{"formula": "wurtzite GaN", "sg": "P63mc", "case": "Fe_Ga-Ca_Ga, charge -1, spin 5/2, about Cs symmetry, nucleus: Ga with 4 N at 1.94 to 1.95 Å, 3.15 Å from the atom with the most spin, mean of 2 alike", "xc": "PBEsol on HSE06 geometries", "e²qQ/h for ⁶⁹Ga [MHz]": -1.50, "N↑ − N↓ in the atom's Voronoi cell [electrons]": 0.012}
{"formula": "beta-Ga2O3", "sg": "C2/m", "case": "Be on Ga's site, charge +1, spin 1, on the Ga site with 4 O at a mean 1.84 Å, about C1 symmetry, nucleus: Ga with 4 O at 1.81 to 1.93 Å, 3.37 Å from the atom with the most spin", "xc": "DD-PBE0 on HSE06 geometries", "remark": "a lower, rearranged state exists", "e²qQ/h for ⁶⁹Ga [MHz]": 31.3, "N↑ − N↓ in the atom's Voronoi cell [electrons]": -0.007}
{"formula": "InGaZnO4", "sg": "P2/m", "case": "Va_O-Va_O, Ga and Zn ordered in rows, charge +1, spin 1/2, on the O site with 3 In and 1 Zn at a mean 2.12 Å and the O site with 3 In and 1 Zn at a mean 2.12 Å, about C2h symmetry, nucleus: Ga with 5 O at 1.88 to 2.15 Å, 3.62 Å from the atom with the most spin, mean of 4 alike", "xc": "PBEsol on HSE06 geometries", "remark": "this charge is never the stable one", "e²qQ/h for ⁶⁹Ga [MHz]": 7.39, "N↑ − N↓ in the atom's Voronoi cell [electrons]": 0.004}
{"formula": "baddeleyite (ZrO2)", "case": "Ga_Zr-F_O, charge -1, spin 1/2, on the O site with 3 Zr at a mean 2.09 Å, about C1 symmetry, nucleus: Ga with 3 O at 1.92 to 2.07 Å, part of the defect and with the most spin", "xc": "PBEsol on HSE06 geometries", "remark": "this charge is never the stable one", "e²qQ/h for ⁶⁹Ga [MHz]": -19.7, "N↑ − N↓ in the atom's Voronoi cell [electrons]": 0.412}